{"compound": "cubic LiRbSi2", "space_group": "No. 227", "method": "DFT (r2SCAN)", "crystal density [g cm⁻³]": 2.15, "cohesive energy [eV atom⁻¹]": 3.04}
{"compound": "rhombohedral SnPbF6", "space_group": "No. 148", "method": "DFT (r2SCAN)", "r2SCAN-calculated ε_inf": 2.82}
{"compound": "tetragonal CdMgK2F6", "space_group": "No. 123", "method": "hybrid DFT (HSE06)", "calculated VBM–CBM gap [eV]": 6.57}
{"compound": "trigonal CsAsTeO6", "space_group": "No. 149", "method": "AFQMC on cohesion (with the RPA's size correction)", "AFQMC atomization energy per atom [eV atom⁻¹]": 3.94, "ratio of the correlation contribution to the total cohesive energy [%]": 60}
{"compound": "orthorhombic AuNa5Sb2", "space_group": "No. 51", "method": "r2SCAN+rVV10", "modulus of rigidity [GPa]": 16, "Young's modulus (Y) [GPa]": 40}
{"compound": "Tl2Ba2O5", "space_group": "Pnma", "method": "DFT (r2SCAN)", "magnetization M [μ_B/atom]": 0.00}
{"compound": "cubic LiCsSe", "space_group": "No. 198", "method": "DFT (r2SCAN)", "magnetization M [μ_B/atom]": 0.00}
{"compound": "monoclinic Gd7O3N5", "space_group": "No. 8", "method": "DFT-PBE", "E_f [eV atom⁻¹]": -2.14}
{"compound": "orthorhombic BeNaN", "space_group": "No. 64", "method": "derived from the RPA on formation and cohesion (on PBEsol's orbitals)", "ΔEf per N atom (RPA) [eV]": -2.11}
{"compound": "orthorhombic BiLuO3", "space_group": "No. 62", "method": "r2SCAN+rVV10", "crystal density [g cm⁻³]": 10.65, "ΔE vs. competing phases [meV/atom]": 74, "cohesive energy [eV atom⁻¹]": 5.69}
{"compound": "monoclinic NiDy2KO5", "space_group": "No. 14", "method": "r2SCAN+U", "E_f [eV atom⁻¹]": -2.74}
{"compound": "orthorhombic PtZrSi", "space_group": "No. 62", "method": "DFT (r2SCAN)", "modulus of volume elasticity [GPa]": 197, "modulus of rigidity [GPa]": 108, "Young's modulus (Y) [GPa]": 275}